IO6ScSn [P312], biaxially strained by +2.4% in the (0001) plane / PET-OMat-S (machine-learned potential) / strain energy 11.58 meV per atom / avg. in-plane stress (+ = tension) 5.181 GPa
Al2AuGaLa [Imm2] / r2SCAN / mean density of states in a window of roughly ±0.2 eV centred on EF 0.244 states/eV per atom / polarization-averaged intraband plasma energy 4.202 eV / ρ0λ averaged over transport directions 22.37 10⁻¹⁶ Ω m²
ordered Rb0.5Cs0.5TlBr0.5Cl1.5 [Pm] / EV93 (remark: doubtful) / hole eff. mass (directional harmonic avg.) 1.488 m0
ordered Hg0.25Zn0.75Te [P3m1] / PET-OMAD-S (machine-learned potential) / wavenumber of the lowest-lying optical phonon at the Brillouin zone centre (negative if imaginary) 21.60 cm-1
PSY2 [C2/m] / vdW-DF3-opt1 / average volume per atom 21.5 Å^3/atom
ordered Cs0.5K0.5AgO2 [C2] / PBEsol / mean high-frequency relative permittivity 3.826 / long-wavelength index of refraction (isotropic average) 1.956
C3NbTi5 [P31m] / r²SCAN+SOC / average volume per atom 13.3 Å^3/atom
gamma-GeSe4Sr2 / PBEsol / wavenumber of the lowest-lying optical phonon at the Brillouin zone centre (negative if imaginary) 34.67 cm-1 / mean high-frequency relative permittivity 6.492 / long-wavelength index of refraction (isotropic average) 2.548
ordered Hg0.5Zn0.5S [I-42d] / r²SCAN50 / average volume per atom 22.2 Å^3/atom
half-Heusler GePtTi, biaxially strained by +0.8% in the (001) plane / HSE06 / computed electronic band gap 1.59 eV
AlMoZn2 [P4/mmm] / HSE06 / mean density of states in a window of roughly ±0.2 eV centred on EF 0.408 states/eV per atom / Fermi-surface average of vF 4.939 10⁵ m/s
alpha-O [C2/m] / rev-vdW-DF2 / maximum site-projected spin moment 0.812 Bohr magnetons
AgGa2Rh3 [P4/mmm] / r2SCAN / average volume per atom 14.2 Å^3/atom
HfN2OZr [I4mm] / mBJ / computed electronic band gap 2.68 eV
F6MnZr [R-3] / PBEsol (remark: without LO-TO splitting) / maximum zone-center phonon frequency (no LO-TO splitting) 627 cm-1
CaClI [C2/m], +3% uniaxial strain along [001] / HISS / computed electronic band gap 5.78 eV
In3AlSbP3 [Pmm2] / PBEsol / ΔHf -0.20 eV atom⁻¹
AlPSi [R3m], biaxially strained by +2.25% in the (11-20) plane / PBEsol0 / computed minimum direct band gap 3.140 eV
O8PdSrV2 [P-3] / r2SCAN / static dielectric constant 17.0
Ba2GaO3Br [P4/nmm] / PBEsol / static dielectric constant 16.6
Cu3Ni2Zr [Cmmm] / HSE06 / average volume per atom 13.3 Å^3/atom
HfPt2S5Se [P3m1] / LAK / computed minimum direct band gap 1.510 eV
CGe7 [Amm2], biaxially strained by -0.8% in the (001) plane / r2SCAN / mean density of states in a window of roughly ±0.2 eV centred on EF 0.091 states/eV per atom / strain energy 1.277 meV per atom / avg. in-plane stress (+ = tension) -1.255 GPa
AlAs [P42/mnm] / TM / computed electronic band gap 1.46 eV [experiment: AlAs (zincblende, F-43m): band gap = 2.15 eV (298 K)]